DFT results

formula  space group  method  polaron-renormalized hole effective mass [m₀]
CdGa4Sb4Se  R3m  r2SCAN+rVV10 and r2SCAN  0.35
BaSr2CaSb2O  I4mm  r2SCAN+rVV10 and r2SCAN  0.48
chalcopyrite ZnGeAs2  -  r²SCAN  0.24
Ca2Ti7O16  R-3  r²SCAN  12